DFT results

At the transition-state theory on rev-vdW-DF2//r2SCAN+rVV10 (no better than guessing on published processes) level, the initial uptake of bis(ethylcyclopentadienyl)ruthenium after the inhibitor pivalic acid (100 Pa; a layer with a one-molecule gap in each cell wherever it stays) on pristine TiN(100) compared to amorphous Si<sub>3</sub>N<sub>4</sub> bearing NH<sub>2</sub> (4.3 nm⁻²) and NH (4.3 nm⁻²) (precursor partial pressure 10 Pa) (remark: this method missed its lab check on sticking probabilities; first steps on ideal surfaces, not a film's selectivity; one patch of a glass that a learned potential made; the slab has a lower form; this approach missed its lab check on selectivity; uptake on Si3N4 may be too high; uptake on TiN(100) may be too low) shows a log10 of the uptake rate ratio, TiN(100) versus Si<sub>3</sub>N<sub>4</sub>, 150 °C of -42.5, a log10 of the uptake rate ratio, TiN(100) versus Si<sub>3</sub>N<sub>4</sub>, 250 °C of -34.3 and a log10 of the uptake rate ratio, TiN(100) versus Si<sub>3</sub>N<sub>4</sub>, 350 °C of -28.7.